We ran r²SCAN on Fe<sub>14</sub>AlSn in Cmmm, #65 (+1% biaxial strain in the (010) plane) and found that its volume is 12.6 Å³ per atom.

We ran BEEF-vdW on La<sub>2</sub>RhPdB<sub>2</sub>N<sub>2</sub> in C2, #5 (remark: doubtful: it includes the strain energy of another functional's geometry) and found that its energy relative to the P-4m2 order is -7.060 meV/atom.

When CoAg6Al in P4/mmm (+2.25% biaxial strain in the (001) plane, other dimensions held) is calculated with PBEsol+DMFT, the calculated band gap is 0.00 eV.

When RuCu<sub>3</sub>Al<sub>3</sub> in R3m, #160 (-1% uniaxial strain along [11-20]) is calculated with r²SCAN, the mean transverse strain is 0.373 %.

When Hf<sub>2</sub>Pt<sub>2</sub>Co<sub>2</sub>ZnGa in P-4m2, #115 (at 4.5 GPa) is calculated with vdW-DF2, the magnetic moment is 0.27 μB per atom.

When Cu<sub>2</sub>CoGeTe<sub>4</sub> in I-42m, #121 is calculated with PET-OMat-S (machine-learned potential) (remark: not the ground state; without LO-TO splitting), the highest zone-center phonon is 216 cm⁻¹.

When ordered In<sub>0.5</sub>Ga<sub>0.5</sub>Sb in Cmmm, #65 is calculated with GGA-PBEsol, the calculated band gap is 0.00 eV. Measurements on In0.5Ga0.5Sb (alloy, F-43m) find a band gap of 0.43 eV.

When TaCo3Si5 in I-4m2 is calculated with r²SCAN+rVV10, the formation energy is -0.41 eV per atom.

When ErAgTe<sub>2</sub> in P-42<sub>1</sub>m, #113 is calculated with GGA-PBEsol, the density is 7.787 g/cm³, the mean distance to the nearest neighbour is 2.872 Å, the shortest distance from Ag to its first shell of neighbours is 2.839 Å and the longest distance from Ag to its first shell of neighbours is 2.839 Å. In the lab, it shows a density of 7.6 g/cm³ (tetragonal, AgGdTe2 type, single crystal, X-ray).

When ordered Cd<sub>0.75</sub>Zn<sub>0.25</sub>S in R-3m, #166 (at 4 GPa) is calculated with HSE, the onset of strong absorption (10 per μm) is 3.583 eV, the reflectance at 589 nm is 23.63 %, the refractive index at 589 nm is 2.892, the extinction coefficient at 589 nm is 0.007, the refractive index at 193 nm is 1.790 and the extinction coefficient at 193 nm is 2.382.

When ScAl<sub>2</sub>CNO in R-3m, #166 is calculated with r²SCAN, the volume is 11.1 Å³ per atom.

We ran PBEsol+DMFT on VPt2Al4 in R-3m (remark: not the ground state) and found that its calculated band gap is 0.00 eV.